Computed values

When the Ta_Ti substitutional defect at the (131) twin boundary in C54-type TiSi2 (lowest-energy site, 0.73 nm² per solute atom, axes labelled so a < b < c) is calculated with DFT (r2SCAN), the shortest Ta-Si distance from the solute is 2.58 Å, the shortest Ta-Ti distance from the solute is 3.15 Å, the Bader charge of the Ta solute is 0.89 e and the Voronoi volume of the Ta solute is 14.4 Å³.